Calculated properties

## orthorhombic Ba₂Sr₃B₃O₉Cl (#62)
r²SCAN results
formation energy from the elements: -3.0 eV atom⁻¹

## In3C2F (Pm)
r²SCAN results
V/N: 19 Å³ per atom

## MnGeSi2N5 (Cm)
r²SCAN results
V/N: 12 Å³ per atom

## tetragonal Gd₂Sr₂O₅ (#123)
r²SCAN results
largest site-resolved magnetic moment: 6.77 μB
μ0M: 0.00 T
E(lowest non-FM order) − E(FM): -2 meV per magnetic atom